the gas-phase reaction NiI2 → NiI + I | r²SCAN+rVV10//PBE0-D3(BJ) (remark: not checked against measurements; spin-orbit coupling is treated only roughly) | molar reaction enthalpy at 298 K 286.7 kJ/mol
gas-phase reaction Zn(N(CH3)2)(C2H5) → Zn(C2H5) + N(CH3)2 | PBE0-D3(BJ) (remark: not checked against measurements) | molar reaction enthalpy at 298 K 267.3 kJ/mol | entropy of reaction at 298 K and 1 bar 167 J/(mol K)
the gas-phase reaction SiCl3OH → SiCl3O + H | ωB97M-V//PBE0-D3(BJ) (remark: not checked against measurements) | molar reaction enthalpy at 298 K 511.4 kJ/mol
gas-phase reaction Ge(NEtMe)4 + H2S → Ge(NEtMe)3(SH) + HNEtMe | r²SCAN-D4//PBE0-D3(BJ) (remark: not checked against measurements) | enthalpy change of the reaction at 298 K -35.1 kJ/mol
gas-phase reaction SiI2 → SiI + I | rev-vdW-DF2//PBE0-D3(BJ) | molar reaction enthalpy at 298 K 275.4 kJ/mol
the gas-phase reaction Si2H6 + H2O → SiH3(OH) + SiH4 | ωB97M(2)//PBE0-D3(BJ) (remark: not checked against measurements) | enthalpy change of the reaction at 298 K -87.3 kJ/mol
gas-phase reaction HfCp2Cl2 + Si(NH2)3 → HfCp2Cl + SiCl(NH2)3, second reactant: a molecular model of a K centre, which is a threefold Si with an unpaired electron; surface modeled: silicon nitride | r²SCAN-D4//ωB97X-D3(BJ) (remark: not checked against measurements; strong spin-orbit coupling is left out) | ΔH of reaction at 298 K -40.5 kJ/mol
insertion reaction Al(CH3)3 + SiCl2 → Al(SiCl2CH3)(CH3)2 in the gas phase | PBE0-D3(BJ)//ωB97X-D3(BJ) | ΔH of reaction at 298 K -171.8 kJ/mol
reaction IrCl3(g) + Si2H6(g) → Ir(SiH3)Cl2(g) + SiH3Cl(g) | CCSD(T)//ωB97X-D3(BJ) (remark: not checked against measurements; a large T1 diagnostic; strong spin-orbit coupling is left out) | ΔH of reaction at 298 K -176.6 kJ/mol
gas-phase reaction BH2OCH(CH2N(CH3)2)(CH3) → CH3N(CH3)CH2CHCH2 + BH2OH | RPBE//PBE0-D3(BJ) (remark: not checked against measurements) | molar reaction enthalpy at 298 K 56.9 kJ/mol
the gas-phase reaction Mo((CH3)3CN)2(N(CH3)2)2 → Mo(CH3C(CH3)N)((CH3)3CN)(N(CH3)2)2 + CH3 | PBE0-D3(BJ) (remark: not checked against measurements) | molar reaction enthalpy at 298 K 254.1 kJ/mol | entropy of reaction at 298 K and 1 bar 192 J/(mol K)
the gas-phase reaction SiF(CH3)3 → C2H6 + SiFCH3 | r²SCAN+rVV10//PBE0-D3(BJ) (remark: not checked against measurements) | molar reaction enthalpy at 298 K 273.1 kJ/mol
gas-phase reaction MoO2Br2 + SiH3NHSiH3 → MoO2(N(SiH3)2)Br + HBr, second reactant: a molecular model of an imide bridge; surface modeled: silicon nitride | r²SCAN-D4//ωB97X-D3(BJ) (remark: not checked against measurements) | ΔH of reaction at 298 K 32.9 kJ/mol
gas-phase reaction SiCl3(CH2CH2CH3) + Si(O)(OSiH3)3 → SiCl3(CH2CHCH3) + Si(OH)(OSiH3)3, second reactant: a molecular model of a non-bridging oxygen, which is an Si-O radical; surface modeled: silica | CCSD(T)//ωB97X-D3(BJ) (remark: not checked against measurements) | ΔH of reaction at 298 K -109.0 kJ/mol
the gas-phase reaction SiI3N(C(CH3)(NCH(CH3)2))(CH(CH3)2) → SiI3N(C(CH3)(NCH(CH3)2))(CHCH3) + CH3 | r²SCAN-D4//PBE0-D3(BJ) (remark: not checked against measurements) | molar reaction enthalpy at 298 K 281.0 kJ/mol
reaction of MoF6 with CH3OH to form Mo(CH3O)F5 and HF in the gas phase | PW6B95-D3(BJ)//ωB97X-D3(BJ) (remark: the same calculation in ωB97M-V missed its lab check on transition metals' reaction enthalpies) | ΔH of reaction at 298 K -37.9 kJ/mol